Computed values

r²SCAN run on tetragonal TiTa2Nb2Ni14Te(0 0 1) surface (space group I4mm), no spin finished: surface energy = 0.8 J/m2
r²SCAN run on tetragonal SiS2(1 0 0) surface (space group I41/acd) finished: surface energy = 0.5 J/m2